## a-In-Zn-O (cation ratio In:Zn = 2:1), O atom (neighbours Zn at 1.97 Å (which has 4 O), In at 2.15 Å (4 O), In at 2.22 Å (6 O), In at 2.34 Å (6 O); 2.69 Å from the defect) at an O vacancy (charge +2; the missing O was bonded to 3 In; nearest metals In at 2.0 Å, In at 2.5 Å, In at 3.4 Å, In at 3.5 Å and In at 3.7 Å)
r2SCAN ΔSCF results
remark: not checked against measurements; a learned potential made the glass; without the cell's charged background, about 0.2 eV higher per unit of positive charge
EB(O 1s) − ⟨EB(O 1s, defect-free film)⟩: 0.33 eV

## a-In-Ga-O (cation ratio In:Ga = 1:1), O atom (neighbours Ga at 1.92 Å (which has 5 O), Ga at 2.05 Å (4 O), In at 2.19 Å (6 O), In at 2.21 Å (4 O); 2.43 Å from the defect) at an O vacancy holding one H (charge +1; as H on metal; the missing O was bonded to 1 In and 2 Ga; nearest metals Ga at 1.6 Å, In at 2.1 Å, Ga at 2.1 Å, In at 3.5 Å and Ga at 3.7 Å)
LAK ΔSCF on r2SCAN geometries results
remark: not checked against measurements; a learned potential made the glass; without the cell's charged background, about 0.2 eV higher per unit of positive charge
EB(O 1s) − ⟨EB(O 1s, defect-free film)⟩: 0.41 eV

## all-amorphous ZrO2-on-Al2O3 stack, O atom (bonded to 3 Zr at 2.02 to 2.25 Å; 4.0 Å from the defect's centre; 4.8 Å into the amorphous ZrO2 from the interface) at interstitial H (charge -1; 2.0 Å into the amorphous ZrO2 from the interface) in a stack
r2SCAN ΔSCF on HSE06 geometries results
remark: atoms' shifts narrowly missed their lab check; one small model of the interface
change in the same atom's O 1s binding energy on introducing the defect: -0.34 eV

## (001)Si/SiO2 structure, O atom (bonded to 2 Si at 1.63 Å with an angle of 129°; 2.8 Å from the defect's centre; 2.1 Å into the amorphous SiO2 from the interface) at an O dangling bond (backed by one Si) with added OH (charge 0; 3.0 Å into the amorphous SiO2 from the interface) in a stack
PBEsol ΔSCF on HSE06 geometries results
remark: atoms' shifts narrowly missed their lab check; one small model of the interface
change in the same atom's O 1s binding energy on introducing the defect: -0.22 eV
O 1s chemical shift due to initial-state effects, relative to the same atom in the defect-free system: -0.26 eV
ΔEB^final(O 1s), screening term only, vs. the same atom without the defect: 0.04 eV

## a-InGaZnO (In:Ga:Zn = 1:3:6), O atom (of those within 4 Å) whose 1s level changes most at an O vacancy (charge +2)
r2SCAN ΔSCF results
remark: not checked against measurements; a learned potential made the glass; without the cell's charged background, about 0.2 eV higher per unit of positive charge; some sites aren't minima in HSE06; most sites include a lasting rearrangement of the glass
relative O 1s binding energy (O mean in the defect-free film set to zero), mean across the 6 sites with 1 Ga + 3 Zn coordination: 0.83 eV
average O 1s binding energy shift of the 4 O atoms coordinated by 1 In, 1 Ga and 1 Zn, with respect to the O average in the defect-free film: -0.08 eV
average O 1s binding energy shift of the 7 O atoms coordinated by 1 In, 1 Ga and 2 Zn, with respect to the O average in the defect-free film: 0.59 eV
relative O 1s binding energy (O mean in the defect-free film set to zero), mean across the 3 sites with 1 In + 3 Zn coordination: 0.10 eV
mean O 1s core-level binding-energy shift over the 3 sites bonded to 4 Zn (relative to the O mean in the defect-free film): 0.42 eV

## a-Ga-Zn-O (cation ratio Ga:Zn = 5:1), O atom (neighbours Ga at 1.86 Å (which has 4 O), Ga at 1.86 Å (4 O), Ga at 1.97 Å (4 O); 2.4 Å from the defect) at an O vacancy (charge 0; the missing O was bonded to 3 Ga; nearest metals Ga at 1.4 Å, Ga at 1.6 Å, Ga at 2.0 Å, Ga at 2.8 Å and Zn at 3.1 Å)
r2SCAN ΔSCF results
remark: not checked against measurements; a learned potential made the glass
EB(O 1s) − ⟨EB(O 1s, defect-free film)⟩: 0.19 eV

## amorphous In-Ga-Zn oxide (In:Ga:Zn = 1:1:4), random atom, defect-free
HSE06 ΔSCF on r2SCAN geometries results
remark: not checked against measurements; a learned potential made the glass
average O 1s binding energy shift of the 3 O atoms coordinated by 1 In, 2 Ga and 1 Zn, with respect to the O average in the defect-free film: 0.31 eV
average O 1s binding energy shift of the 6 O atoms coordinated by 1 In, 1 Ga and 1 Zn, with respect to the O average in the defect-free film: -0.07 eV
average O 1s binding energy shift of the 4 O atoms coordinated by 1 In, 1 Ga and 2 Zn, with respect to the O average in the defect-free film: 0.20 eV
Zn 2p ⟨ΔEb⟩ over 12 sites (zero at the mean Zn binding energy of the film without defects): 0.00 eV

## a-InGaZnO (In:Ga:Zn = 10:1:1), O atom (neighbours In at 2.08 Å (which has 3 O), In at 2.12 Å (5 O), In at 2.26 Å (5 O), In at 2.52 Å (6 O); 2.87 Å from the defect) at an O vacancy (charge 0; the missing O was bonded to 4 In; nearest metals In at 1.4 Å, In at 2.1 Å, In at 2.2 Å, In at 2.5 Å and In at 3.8 Å)
LAK ΔSCF on r2SCAN geometries results
remark: not checked against measurements; a learned potential made the glass; it may ionize in a larger cell
EB(O 1s) − ⟨EB(O 1s, defect-free film)⟩: -0.40 eV